crystal & space group & case & method & remark & result \\
\hline
RbAgF$_2$ & R$\bar{3}$m & - & RPA@r2SCAN & - & formation energy -1.90 eV per atom \\
BaCaZn$_2$Ag$_2$ & P$\bar{3}$m1 & - & PET-OMAD-S (machine-learned potential) & - & shear modulus (Hill average) 14.09 GPa; Young's modulus (Hill average) 37.88 GPa; elastic constant C11 72.66 GPa; elastic constant C12 35.79 GPa; elastic constant C13 32.64 GPa; elastic constant C33 40.12 GPa \\
CdZn$_3$SeTe$_3$ & R3m & - & r2SCAN+D4 & - & lowest optical phonon at the zone centre (negative if imaginary) 30.26 cm⁻¹; mean electronic relative permittivity 7.484; long-wavelength refractive index (mean over directions) 2.736 \\
Be$_2$Hg$_2$ZnS$_5$ & I$\bar{4}$m2 & - & MACE-MPA-0 (machine-learned potential) & - & lowest optical phonon at the zone centre (negative if imaginary) 28.08 cm⁻¹ \\
ZrTa$_3$B$_4$ & Pmm2 & - & DFT-r2SCAN & - & formation energy -0.84 eV per atom \\
Sn$_4$PbGeSi$_2$ & Cm & - & DFT-PBEsol & - & calculated band gap 0.00 eV \\
ZnHfO$_3$ & Amm2 & - & PBE0+SOC & without LO-TO splitting & highest zone-center phonon frequency 802 cm⁻¹ \\
Sc$_2$SiO$_5$ & Cmc2$_1$ & - & MACE-MPA-0 (machine-learned potential) & without LO-TO splitting & highest zone-center phonon frequency 994 cm⁻¹ \\
C$_3$GeSi$_6$ & R3m & - & DFT-HSE06 & - & density of states within about 0.2 eV of the Fermi level 0.127 states/eV per atom \\
NiAs-type AuSn & - & +3% uniaxial strain along [1-100] & r2SCAN+D3(BJ) & - & density of states within about 0.2 eV of the Fermi level 0.326 states/eV per atom; mean Fermi velocity 11.70 10⁵ m/s \\
CdZn$_2$O$_3$ & P3m1 & - & DFT-PBEsol & without LO-TO splitting & highest zone-center phonon frequency 559 cm⁻¹ \\
Cs$_2$TlCl$_3$ & Immm & -1.5% biaxial strain in the (001) plane & DFT-r2SCAN & - & energy relative to the unstrained cell 1.447 meV/atom; mean in-plane stress, positive in tension -0.400 GPa \\
TaIr & P4/mmm & - & DFT-r2SCAN & - & density of states within about 0.2 eV of the Fermi level 0.698 states/eV per atom; mean Fermi velocity 6.709 10⁵ m/s; Drude plasma energy (mean over directions) 7.640 eV; Drude plasma energy (in the basal plane) 7.654 eV; Drude plasma energy (along c) 7.611 eV; resistivity times mean free path, ρλ (mean over directions) 6.452 10⁻¹⁶ Ω m² \\
Nb$_{10}$MnRe & I4/mmm & - & DFT-r2SCAN & - & volume 17.1 Å³ per atom \\
ScHfCo$_4$ & F$\bar{4}$3m & - & DFT-r2SCAN & - & electron-phonon coupling constant λ 0.312; electrons' mean free path at 300 K 3.422 nm \\
Ta$_{10}$VCr & C2/m & - & DFT-PBEsol & - & elastic Debye temperature 254.9 K \\
Li$_2$CaMgBr$_4$Cl$_2$ & P1 & - & DFT-r2SCAN & - & calculated smallest direct gap 5.433 eV \\
CdSnGeZnSe$_4$ & Pm & - & DFT-PBEsol & without LO-TO splitting & highest zone-center phonon frequency 230 cm⁻¹ \\
La$_4$PAsSb$_2$ & P2/m & - & HISS+SOC & - & calculated band gap 0.00 eV \\
Nb3S5Se & P3m1 & - & DFT (LDA) & - & calculated band gap 0.00 eV \\
TaV$_3$CN$_3$ & P4mm & - & DFT-PBEsol & - & bulk modulus 328 GPa \\
BaFeSeO6 & P312 & - & DFT-PBEsol & - & bulk modulus 111 GPa \\
Cu$_2$Al$_2$Te$_2$SeS & P1 & - & r2SCAN+D3(BJ)-ATM & - & volume 23.1 Å³ per atom \\
CaAl$_2$Se$_4$ & Cccm & - & DFT-r2SCAN & - & volume 25.4 Å³ per atom \\
GaAl$_2$P$_3$ & P3m1 & -1.6% uniaxial strain along [0001] & DFT-r2SCAN & - & lattice constant a 3.877 Å; lattice constant c 9.312 Å; density 2.967 g/cm³; mean distance to the nearest neighbour 2.347 Å; shortest distance from Al to its first shell of neighbours 2.344 Å; longest distance from Al to its first shell of neighbours 2.363 Å \\
monoclinic WP$_2$ & - & +3% biaxial strain in the (100) plane, other dimensions held & DFT-PBEsol & - & density of states within about 0.2 eV of the Fermi level 0.302 states/eV per atom; energy relative to the unstrained cell 36.19 meV/atom; mean in-plane stress, positive in tension 12.47 GPa \\
CrVCoSi & F$\bar{4}$3m & - & DFT-PBEsol & - & volume 11.1 Å³ per atom \\
Mg2SeTe & I-42d & -2.4% biaxial strain in the (001) plane & DFT-PBEsol & - & energy relative to the unstrained cell 4.157 meV/atom; mean in-plane stress, positive in tension -0.968 GPa \\
TiTa$_2$Mo & Fm$\bar{3}$m & on the lattice of TiV2Mo & DFT-r2SCAN & - & calculated band gap 0.00 eV \\
PbMgS$_2$ & R$\bar{3}$m & - & MS2 & - & calculated smallest direct gap 1.715 eV \\
Zr$_3$B$_4$ & Immm & on the lattice of Nb3B4 & r2SCAN-L & - & calculated band gap 0.00 eV \\
TiRuFeGe & F$\bar{4}$3m & - & DFT-r2SCAN & without LO-TO splitting & highest zone-center phonon frequency 273 cm⁻¹ \\